## Ta₃Mo₅ (Im3̄m)
r2SCAN meta-GGA results
bulk modulus K: 249 GPa

## Y₆ScGaN₈ (R3̄m), V_Y⁰ (site 3 of 3), cell size N_atoms = 48
r2SCAN meta-GGA results
remark: doubtful: the moment doesn't fit the electron count, so bands are partly filled on this k-mesh
net spin magnetisation per cell: 2.212 Bohr magnetons
largest local magnetic moment (spin contribution): 0.377 Bohr magnetons

## Sc4IrNiCu2 (R-3m), Co substituting for Ni, 1 in 4
HSE06 hybrid DFT results
mean density of states in a window of roughly ±0.4 eV centred on EF: 0.526 states/eV per atom

## Co₅Ge (Cmmm)
r2SCAN meta-GGA results
a: 3.603 Å
length of lattice vector b: 10.45 Å
cell length c: 3.610 Å